Simulation summary

Calculations on AuPdAgMg in Pmmm with rMS-RPBEl yield an atomic volume of 16 Å³ per atom. Calculations on Zn2RuY3 in P4/mmm with SevenNet-l3i5 (machine-learned potential) yield an atomic volume of 22 Å³ per atom. Calculations on ZrTi2AgN in P4/mmm (-1% uniaxial strain along [110]) with r2SCAN (remark: without LO-TO splitting) yield an ω_max(Γ) of 623 cm-1. With r2SCAN, we obtain for GaIn2Zr in I4/mmm a phonon contribution to the basal-plane electrical resistivity at room temperature of 11.20 micro-ohm cm, a c-axis ρe-ph at room temperature of 11.88 micro-ohm cm, an electron-phonon coupling strength λ of 0.220 and an electron mean free path (EMFP) at room temperature of 16.22 nm. With optPBE-vdW, we obtain for GaBP2 in P-4m2 (under uniaxial strain of +1% in the [001] direction) a strain-induced change in total energy of 0.894 meV per atom and a uniaxial stress (+ tensile, − compressive) of 1.820 GPa. With SevenNet-l3i5 (machine-learned potential), we obtain for NbSiC2 in P63mc a lowest optical phonon frequency at Γ (imaginary shown as negative) of 64.48 cm-1. Calculations on GaInMn2 in P4/mmm (with the lattice vectors of Ti2InGa) with r2SCAN-L yield a N(E) within ~0.2 eV of EF of 0.793 states/eV per atom, a Fermi velocity averaged over the Fermi surface of 3.649 10⁵ m/s, a spin polarisation in the vicinity of the Fermi level of -39.25 % and a max. atomic spin moment ms of 3.511 μB. With PBEsol, we obtain for 1T-PdTe2 (under uniaxial strain of -1.5% in the [0001] direction) a N(E) within ~0.2 eV of EF of 0.488 states/eV per atom, a Fermi velocity averaged over the Fermi surface of 6.689 10⁵ m/s, a strain-induced change in total energy of 0.987 meV per atom and a uniaxial stress (+ tensile, − compressive) of -0.838 GPa. With r2SCAN, we obtain for TiVNb6 in P4/mmm a N(E) within ~0.2 eV of EF of 1.617 states/eV per atom. With HSE06, we obtain for Zn2AgK3Se4 in Cm a theoretical band gap Eg of 2.3 eV. With vdW-DF-C09, we obtain for MnCrNb2 in Fm-3m (with the lattice vectors of Nb2CrRu) a net magnetic moment μ of 0.0 Bohr magnetons per atom. With vdW-DF-cx, we obtain for CaZnO2 in P3121 a me* of 0.38 m₀. Calculations on Ce3NaRb2S6 in C2/m with PET-OMat-S (machine-learned potential) yield a ΔHf of -1.8 eV/atom. With GFN1-xTB (tight binding), we obtain for Ga5InAs6 in Pmm2 an atomic volume of 24 Å³ per atom. Calculations on TiS2 in I4/m with HSE06 yield a theoretical Eg (direct) of 1.106 eV. Calculations on Ir4YCa in F-43m with N12-SX yield a theoretical band gap Eg of 0.0 eV. With LDA, we obtain for PNO in I212121 an atomic volume of 12 Å³ per atom. Calculations on Pd2HfMg in Fm-3m (under biaxial strain of +2% in the (111) plane) with PET-OMat-S (machine-learned potential) yield an atomic volume of 18 Å³ per atom. With PBEsol, we obtain for LaAlTa2O8 in P2/m a theoretical Eg (direct) of 2.411 eV. With PET-MAD-S 1.6 (machine-learned potential), we obtain for InAuCa2 in P4/mmm an elastic constant C44 of 31.88 GPa, a Poisson's ratio from the Hill-averaged bulk and shear moduli of 0.270, an isotropic aggregate VP of 3.468 km/s, a polycrystalline transverse sound velocity of 1.947 km/s and a θD from the mean sound velocity of 218.1 K. Calculations on IrLiO2 in P-3m1 with r2SCAN+D3(BJ)-ATM (remark: doubtful) yield a hole conductivity effective mass (directional harmonic mean) of 1.940 m₀. With HSE06, we obtain for AlHf2 in P-62m (with the lattice vectors of Ti2Al) a N(E) within ~0.2 eV of EF of 0.447 states/eV per atom. With r2SCAN, we obtain for HgAg2SiSTe3 in Cm a ΔHf of -0.2 eV/atom. With MACE-MPA-0 (machine-learned potential), we obtain for Ba2YLuO5 in P1 an atomic volume of 19 Å³ per atom. Calculations on LiLaCoAl2 in P4/mmm with PBEsol (remark: without LO-TO splitting) yield an ω_max(Γ) of 491 cm-1. With PET-OMAD-S+D3(BJ) (machine-learned potential), we obtain for orthorhombic tridymite (SiO2) in C2221 (under biaxial strain of -2% in the (100) plane) a strain-induced change in total energy of 3.290 meV per atom and a ⟨σ∥⟩ (tension positive) of -1.996 GPa. With SevenNet-l3i5 (machine-learned potential), we obtain for Lu4CS2 in Cmmm a ΔHf of -1.2 eV/atom. With vdW-DF3-opt1, we obtain for Mg4CsPAs2 in P4/mmm (under an applied pressure of 1.5 GPa) an atomic volume of 24 Å³ per atom. Calculations on ZnHgMg2S4 in R3m with PBEsol (remark: without LO-TO splitting) yield an ω_max(Γ) of 391 cm-1. With HSE06, we obtain for TiNbTa in Imma a ΔHf of 0.1 eV/atom. Calculations on MgHg5Se4Te2 in P3m1 (+1% biaxial strain in the (0001) plane) with r2SCAN yield a theoretical band gap Eg of 0.0 eV. With HISS, we obtain for PtTe in P63/mmc a lowest optical phonon frequency at Γ (imaginary shown as negative) of 34.75 cm-1.